Relaxed structures from a DFT study of these cases:
- Zr in place of one Si atom in the top plane of the Co/Si-terminated CoSi(100) surface
- Zr in place of one Si atom 0.6 Å below the Co/Si-terminated CoSi(100) surface
- Zr in place of one Si atom 3.0 Å below the Co/Si-terminated CoSi(100) surface
- Zr in place of one Si atom 4.4 Å below the Co/Si-terminated CoSi(100) surface

They can include metastable forms, forms that only their symmetry keeps from distorting, and reference structures, such as a clean host or a free molecule. Many lattices were held, and may come from another functional. Learned potentials proposed many of the starting structures, and made any amorphous part.

A slab (40 Co, 39 Si and 1 Zr atoms), relaxed in rev-vdW-DF2 with the first 24 atoms held:
80
Lattice="8.833 0 0 0 8.833 0 0 0 23.3" pbc="T T F"
Co 3.776 1.568 5.5
Co 8.193 1.568 5.5
Co 3.776 5.985 5.5
Co 8.193 5.985 5.5
Si 2.903 3.722 5.555
Si 7.319 3.722 5.555
Si 2.903 8.139 5.555
Si 7.319 8.139 5.555
Si 1.514 1.514 6.374
Si 5.93 1.514 6.374
Co 0.64 3.776 6.428
Co 5.056 3.776 6.428
Si 1.514 5.93 6.374
Si 5.93 5.93 6.374
Co 0.64 8.193 6.428
Co 5.056 8.193 6.428
Co 2.848 2.848 7.708
Co 7.265 2.848 7.708
Co 2.848 7.265 7.708
Co 7.265 7.265 7.708
Si 3.722 0.695 7.763
Si 8.139 0.695 7.763
Si 3.722 5.111 7.763
Si 8.139 5.111 7.763
Co 1.576 0.632 8.633
Co 5.993 0.632 8.63
Si 0.689 2.891 8.569
Si 5.104 2.892 8.566
Co 1.576 5.044 8.632
Co 5.994 5.046 8.632
Si 0.687 7.309 8.564
Si 5.104 7.308 8.565
Co 3.777 1.553 9.923
Co 8.197 1.553 9.922
Co 3.776 5.969 9.919
Co 8.195 5.967 9.92
Si 2.9 3.705 9.977
Si 7.325 3.707 9.974
Si 2.904 8.127 9.971
Si 7.321 8.126 9.972
Si 1.51 1.499 10.8
Si 5.932 1.503 10.784
Co 0.644 3.748 10.845
Co 5.058 3.76 10.829
Si 1.513 5.917 10.778
Si 5.93 5.918 10.783
Co 0.642 8.181 10.824
Co 5.061 8.174 10.823
Co 2.838 2.829 12.128
Co 7.261 2.835 12.118
Co 2.842 7.257 12.116
Co 7.25 7.252 12.119
Si 3.722 0.668 12.197
Si 8.149 0.675 12.206
Si 3.723 5.087 12.188
Si 8.137 5.073 12.196
Co 5.991 0.642 12.997
Si 5.122 2.892 12.989
Co 1.568 5.073 12.991
Co 5.985 5.061 13.011
Si 0.681 7.299 12.963
Si 5.104 7.317 12.994
Co 1.568 0.65 13.063
Si 0.723 2.868 13.063
Co 3.755 1.591 14.306
Co 8.146 1.559 14.336
Co 3.72 5.992 14.303
Co 8.111 5.985 14.3
Si 2.877 3.778 14.534
Si 2.859 8.138 14.529
Si 7.283 3.724 14.561
Si 7.268 8.158 14.552
Co 5.081 3.788 15.108
Co 0.626 3.87 15.089
Co 0.62 8.143 15.071
Co 5.063 8.219 15.101
Si 5.906 1.584 15.157
Si 1.466 6.013 15.155
Si 5.87 6.009 15.166
Zr 1.56 1.58 15.631

A slab (40 Co, 39 Si and 1 Zr atoms), relaxed in rev-vdW-DF2 with the first 24 atoms held:
80
Lattice="8.833 0 0 0 8.833 0 0 0 23.3" pbc="T T F"
Co 3.776 1.568 5.5
Co 8.193 1.568 5.5
Co 3.776 5.985 5.5
Co 8.193 5.985 5.5
Si 2.903 3.722 5.555
Si 7.319 3.722 5.555
Si 2.903 8.139 5.555
Si 7.319 8.139 5.555
Si 1.514 1.514 6.374
Si 5.93 1.514 6.374
Co 0.64 3.776 6.428
Co 5.056 3.776 6.428
Si 1.514 5.93 6.374
Si 5.93 5.93 6.374
Co 0.64 8.193 6.428
Co 5.056 8.193 6.428
Co 2.848 2.848 7.708
Co 7.265 2.848 7.708
Co 2.848 7.265 7.708
Co 7.265 7.265 7.708
Si 3.722 0.695 7.763
Si 8.139 0.695 7.763
Si 3.722 5.111 7.763
Si 8.139 5.111 7.763
Co 1.577 0.633 8.633
Co 5.991 0.635 8.63
Si 0.692 2.894 8.569
Si 5.103 2.895 8.567
Co 1.577 5.045 8.635
Co 5.991 5.047 8.633
Si 0.689 7.309 8.564
Si 5.102 7.306 8.564
Co 3.773 1.558 9.922
Co 8.198 1.558 9.918
Co 3.774 5.963 9.929
Co 8.196 5.971 9.916
Si 2.907 3.711 9.987
Si 7.324 3.711 9.973
Si 2.899 8.121 9.967
Si 7.32 8.127 9.963
Si 1.516 1.506 10.794
Si 5.924 1.508 10.783
Co 5.058 3.762 10.84
Si 1.516 5.918 10.789
Si 5.923 5.918 10.785
Co 0.642 8.178 10.827
Co 5.057 8.176 10.812
Co 0.651 3.755 10.851
Co 7.264 2.836 12.115
Co 2.831 7.255 12.116
Co 7.253 7.261 12.105
Si 3.714 0.657 12.167
Si 8.145 0.675 12.177
Co 2.86 2.835 12.15
Si 8.138 5.102 12.167
Si 3.709 5.071 12.25
Co 1.571 0.63 13.016
Co 5.994 0.65 12.998
Si 0.754 2.89 13.05
Si 5.1 2.896 13.028
Co 1.545 5.088 13.034
Co 5.983 5.079 13.008
Si 0.687 7.31 13.001
Si 5.113 7.334 12.978
Co 3.765 1.443 14.295
Co 8.147 1.545 14.29
Co 8.134 5.979 14.297
Co 3.756 6.082 14.323
Si 7.363 3.716 14.351
Si 7.291 8.15 14.51
Si 2.849 8.151 14.629
Zr 2.955 3.739 14.887
Co 0.628 8.167 15.122
Co 5.102 8.218 15.105
Si 5.92 1.56 15.196
Co 0.583 3.756 15.2
Co 5.311 3.821 15.175
Si 1.424 6.022 15.245
Si 5.923 6.067 15.173
Si 1.428 1.471 15.256

A slab (40 Co, 39 Si and 1 Zr atoms), relaxed in rev-vdW-DF2 with the first 24 atoms held:
80
Lattice="8.833 0 0 0 8.833 0 0 0 23.3" pbc="T T F"
Co 3.776 1.568 5.5
Co 8.193 1.568 5.5
Co 3.776 5.985 5.5
Co 8.193 5.985 5.5
Si 2.903 3.722 5.555
Si 7.319 3.722 5.555
Si 2.903 8.139 5.555
Si 7.319 8.139 5.555
Si 1.514 1.514 6.374
Si 5.93 1.514 6.374
Co 0.64 3.776 6.428
Co 5.056 3.776 6.428
Si 1.514 5.93 6.374
Si 5.93 5.93 6.374
Co 0.64 8.193 6.428
Co 5.056 8.193 6.428
Co 2.848 2.848 7.708
Co 7.265 2.848 7.708
Co 2.848 7.265 7.708
Co 7.265 7.265 7.708
Si 3.722 0.695 7.763
Si 8.139 0.695 7.763
Si 3.722 5.111 7.763
Si 8.139 5.111 7.763
Si 5.105 7.291 8.546
Co 1.575 0.643 8.64
Co 5.997 0.635 8.627
Si 0.687 2.896 8.573
Si 5.103 2.895 8.567
Co 1.573 5.048 8.632
Co 5.991 5.033 8.628
Si 0.695 7.316 8.574
Co 3.755 1.569 9.891
Co 8.193 1.562 9.931
Co 3.771 5.958 9.924
Co 8.195 5.964 9.916
Si 2.885 3.722 9.998
Si 7.304 3.704 9.988
Si 2.913 8.123 9.988
Si 7.356 8.131 9.961
Si 1.504 1.547 10.832
Si 5.928 1.498 10.785
Co 0.615 3.773 10.849
Si 1.485 5.91 10.794
Si 5.938 5.889 10.78
Co 5.141 8.103 10.752
Co 0.663 8.2 10.85
Co 5.037 3.747 10.865
Co 2.78 7.177 12.139
Co 7.268 7.256 12.107
Si 8.159 0.716 12.195
Co 7.225 2.866 12.159
Co 2.756 2.975 12.219
Si 3.693 5.095 12.242
Si 8.12 5.106 12.217
Zr 3.712 0.66 12.356
Co 6.109 0.683 13.028
Co 5.961 5.091 13.033
Si 5.147 7.277 12.971
Si 5.067 2.943 13.089
Si 0.621 2.952 13.085
Co 1.499 5.108 13.089
Si 0.645 7.342 13.05
Co 1.391 0.716 13.167
Co 8.076 6.03 14.345
Co 3.658 6.066 14.347
Co 8.054 1.638 14.4
Co 3.568 1.723 14.62
Si 7.253 3.797 14.578
Si 7.237 8.187 14.581
Si 2.811 3.876 14.653
Si 2.753 8.239 14.746
Co 4.979 8.298 14.997
Si 5.812 1.641 15.213
Co 0.592 3.845 15.218
Co 5.047 3.877 15.162
Si 1.395 6.055 15.239
Si 5.822 6.096 15.177
Co 0.559 8.225 15.213
Si 1.322 1.625 15.33

A slab (40 Co, 39 Si and 1 Zr atoms), relaxed in rev-vdW-DF2 with the first 24 atoms held:
80
Lattice="8.833 0 0 0 8.833 0 0 0 23.3" pbc="T T F"
Co 3.776 1.568 5.5
Co 8.193 1.568 5.5
Co 3.776 5.985 5.5
Co 8.193 5.985 5.5
Si 2.903 3.722 5.555
Si 7.319 3.722 5.555
Si 2.903 8.139 5.555
Si 7.319 8.139 5.555
Si 1.514 1.514 6.374
Si 5.93 1.514 6.374
Co 0.64 3.776 6.428
Co 5.056 3.776 6.428
Si 1.514 5.93 6.374
Si 5.93 5.93 6.374
Co 0.64 8.193 6.428
Co 5.056 8.193 6.428
Co 2.848 2.848 7.708
Co 7.265 2.848 7.708
Co 2.848 7.265 7.708
Co 7.265 7.265 7.708
Si 3.722 0.695 7.763
Si 8.139 0.695 7.763
Si 3.722 5.111 7.763
Si 8.139 5.111 7.763
Co 5.981 0.588 8.548
Co 1.569 0.619 8.618
Si 0.71 2.914 8.568
Si 5.091 2.897 8.57
Co 1.574 5.066 8.643
Si 0.684 7.316 8.571
Si 5.098 7.29 8.561
Co 5.997 5.052 8.652
Co 3.675 1.552 9.892
Co 8.299 1.579 9.923
Co 3.754 5.977 9.919
Si 2.904 3.739 10.003
Si 7.379 3.768 10.025
Co 8.206 5.995 9.952
Si 2.877 8.124 9.99
Si 7.327 8.13 9.967
Si 1.55 1.529 10.831
Si 1.53 5.958 10.818
Si 5.953 5.972 10.819
Co 5.004 8.089 10.832
Zr 5.984 1.557 10.872
Co 0.681 3.802 10.887
Co 5.064 3.881 10.866
Co 0.648 8.21 10.862
Si 3.745 0.677 12.248
Co 2.906 2.872 12.173
Si 3.754 5.151 12.25
Co 2.858 7.288 12.181
Co 7.28 7.337 12.173
Si 8.205 0.735 12.312
Co 7.402 3.003 12.335
Si 8.197 5.19 12.255
Co 1.61 0.705 13.077
Si 0.784 2.952 13.085
Si 5.161 2.985 13.107
Co 1.618 5.132 13.072
Co 6.034 5.144 13.092
Si 0.719 7.376 13.059
Si 5.143 7.361 13.077
Co 6.037 0.694 13.21
Co 3.772 1.611 14.384
Co 8.198 1.637 14.438
Co 3.768 6.033 14.38
Co 8.184 6.058 14.391
Si 2.948 3.788 14.581
Si 2.94 8.203 14.597
Si 7.357 3.821 14.667
Si 7.356 8.21 14.676
Co 0.742 3.857 15.185
Co 5.134 3.852 15.211
Si 1.519 6.07 15.228
Co 5.125 8.245 15.229
Co 0.733 8.265 15.182
Si 1.533 1.645 15.25
Si 5.916 1.658 15.317
Si 5.927 6.06 15.258
